Simulation summary

An N atom (bonded to 2 H and C, and to Cu of the surface) of intact adsorbed MeNH2 on bare Cu(111) (coverage 1.14 per nm²) was studied in RPBE ΔSCF on r2SCAN+rVV10 geometries (remark: not checked against measurements), where its core-level N 1s binding-energy shift (relative to N bonded to 2 H and C in gaseous MeNH2, after adding the adsorbate-free surface's work function) equals -0.58 eV. Within r2SCAN+rVV10//rev-vdW-DF2, Si2* dissociation into 2 Si* on the Al/Ni-terminated NiAl(110) surface (remark: not checked against measurements) is found to have an energy of reaction with all species adsorbed separately of 0.29 eV. Within transition-state theory on r2SCAN+rVV10, the reaction O-H* + Si(nPr)Cl3 → O-Si(nPr)Cl2* + HCl (first ligand exchange) on hydroxylated (0001) surface of α-Al2O3 with a bridging OH density of 15.3 nm⁻² (cell cross-section 1.37 nm² parallel to the surface) (remark: this method missed its lab check on barriers) is found to have a log10[k(100 °C)/s⁻¹], starting from the adsorbed state of -4.3, a log10[k(200 °C)/s⁻¹], starting from the adsorbed state of -0.9, a log10[k(300 °C)/s⁻¹], starting from the adsorbed state of 1.3 and a log10[k(400 °C)/s⁻¹], starting from the adsorbed state of 2.8. Within DFT-HSE06, F on P's site in zinc-blende GaP (F-43m) (neutral, F relaxed off the site, like an interstitial beside a vacancy) is found to have a F self-force constant along the softest principal axis of 1.6 eV/Å², a middle eigenvalue of the on-site force-constant matrix of F of 3.0 eV/Å² and an on-site IFC of F (stiffest axis) of 7.8 eV/Å².